Calculated properties

With finite-field PBEsol, we obtain for those unreacted O-H bonds that were held in place (3 per cell) around the step O-HfCl3* + N2H4 → O-HfCl2(NHNH2)* + HCl (earlier: HfCl4 binds at O-H and loses Cl as HCl) on hydroxylated α-cristobalite SiO2(101) (single silanols, 4.9 OH/nm²) (1.6 nm² per periodic cell) (remark: not checked against measurements; another conformer than in r2SCAN+rVV10; the product may have lower forms; each bond is taken as a local mode) a total IR intensity of their stretching modes after the reaction step (electric field normal to the surface) of 32 km/mol. Calculations on those unreacted Si-H bonds that were held in place (14 per cell) around the step Cl* + H* → HCl(g) (with one atom from each of two neighbouring top atoms that aren't dimerised (SiH-Cl and GeH-H); each site atom also has an outer H) on (001) face of silicon (2×1 structure, rest of the surface covered with H) (2.4 nm² per periodic cell) with finite-field PBEsol (remark: not checked against measurements; the product may have lower forms; each bond is taken as a local mode) yield a total IR intensity of their stretching modes after the reaction step (electric field normal to the surface) of 186 km/mol.